Simulation summary

At the r2SCAN meta-GGA level, orthorhombic WMoI₄ (tungsten molybdenum iodide) (space group Cmc2₁, No. 36) shows a net magnetic moment μ of 0.00 μB/atom. At the r2SCAN+rVV10 level, cubic PdSbAs (space group P2₁3, No. 198) shows a net magnetic moment μ of 0.00 μB/atom. According to HSE06+D3, SiS2-type beryllium chloride has a net magnetic moment μ of 0.00 μB/atom. At the HSE06 hybrid DFT level, orthorhombic PbThTe₃ (lead thorium telluride) (space group Fddd, No. 70) shows a net magnetic moment μ of 0.00 μB/atom. According to HSE06 hybrid DFT, tetragonal AgCuCdSiSe₄ (space group I-4, No. 82) has a net magnetic moment μ of 0.00 μB/atom. At the r2SCAN meta-GGA level, tetragonal HfNbN₂ (hafnium niobium nitride) (space group I4₁/amd, No. 141) shows a net magnetic moment μ of 0.00 μB/atom. According to r2SCAN+U, orthorhombic Cs₂NiO₄ (cesium nickel oxide) (space group Pnma, No. 62) has a net magnetic moment μ of 0.00 μB/atom. At the HSE06 hybrid DFT level, Ti4TeO11 (space group P-1) shows a net magnetic moment μ of 0.00 μB/atom. According to r2SCAN meta-GGA, TmYO2(O2) (space group Cm) (remark: 4f moments left out) has a net magnetic moment μ of 0.00 μB/atom. At the r2SCAN meta-GGA level, TiNb2C3 (space group P-3m1) shows a net magnetic moment μ of 0.00 μB/atom. According to r2SCAN meta-GGA, tetragonal Cd₂PCl (space group I-42d, No. 122) has a net magnetic moment μ of 0.00 μB/atom. According to DFT (PBEsol), tetragonal intermetallic DyCu₂Al₂ (space group I4/mmm, No. 139) (remark: 4f moments left out) has a net magnetic moment μ of 0.00 μB/atom. At the r2SCAN meta-GGA level, rhombohedral CrZrV₂O₆ (chromium zirconium vanadium oxide) (space group R3, No. 146) (remark: the magnetic order is undecided) shows a net magnetic moment μ of 0.00 μB/atom. At the r2SCAN meta-GGA level, cubic IrSbTe (space group P2₁3, No. 198) shows a net magnetic moment μ of 0.00 μB/atom. According to r2SCAN meta-GGA, cubic Ba₃Hg₃Sb₄ (barium mercury antimonide) (space group I-43d, No. 220) has a net magnetic moment μ of 0.00 μB/atom. According to r2SCAN meta-GGA, tetragonal Nb₈V₂Re₄O₇ (niobium vanadium rhenium oxide) (space group P4/mmm, No. 123) has a net magnetic moment μ of 0.00 μB/atom. At the r2SCAN meta-GGA level, rhombohedral Sc₂₁Zr₆N₂₆ (scandium zirconium nitride) (space group R-3m, No. 166) shows a net magnetic moment μ of 0.00 μB/atom. At the r2SCAN meta-GGA level, rhombohedral Ni₃Ga₂SbO₈ (space group R-3m, No. 166) shows a net magnetic moment μ of 0.00 μB/atom. At the r2SCAN meta-GGA level, orthorhombic YSb₃Se₆ (space group Pmn2₁, No. 31) shows a net magnetic moment μ of 0.00 μB/atom. According to r2SCAN meta-GGA, orthorhombic CuSbTe (space group Pnma, No. 62) has a net magnetic moment μ of 0.00 μB/atom. According to r2SCAN meta-GGA, tetragonal intermetallic Sc₂V₁₁Ni₃ (space group P4/mmm, No. 123) has a net magnetic moment μ of 0.00 μB/atom. At the r2SCAN meta-GGA level, hexagonal Ta₂NbC₂N (space group P6₃/mmc, No. 194) shows a net magnetic moment μ of 0.00 μB/atom. At the r2SCAN+U level, hexagonal GaHfMo₃O₈ (gallium hafnium molybdenum oxide) (space group P6₃mc, No. 186) shows a net magnetic moment μ of 0.00 μB/atom. According to r2SCAN+rVV10, rhombohedral ZnAlPSe (space group R3m, No. 160) has a net magnetic moment μ of 0.00 μB/atom. At the r2SCAN+rVV10 level, trigonal MgTiSb₂F₁₂ (space group P3, No. 143) shows a net magnetic moment μ of 0.00 μB/atom. According to r2SCAN meta-GGA, Ba3BO4F (space group I4/mcm) has a net magnetic moment μ of 0.00 μB/atom. According to r2SCAN+rVV10, rhombohedral Cu₆V₂SeS₇ (space group R3m, No. 160) has a net magnetic moment μ of 0.00 μB/atom. At the r2SCAN meta-GGA level, tetragonal beryllium silicate (space group I-42m, No. 121) shows a net magnetic moment μ of 0.00 μB/atom. According to r2SCAN meta-GGA, Al15Si3P11 (space group Pmm2) has a net magnetic moment μ of 0.00 μB/atom. At the r2SCAN+rVV10 level, Hg2W3MoSe8 (space group P-3m1) shows a net magnetic moment μ of 0.00 μB/atom. At the r2SCAN+rVV10 level, monoclinic ZnGaSnAs₃ (zinc gallium tin arsenide) (space group P2₁, No. 4) shows a net magnetic moment μ of 0.00 μB/atom. At the r2SCAN+rVV10 level, cubic (BF₃)(PF₃) (space group P2₁3, No. 198) shows a net magnetic moment μ of 0.00 μB/atom.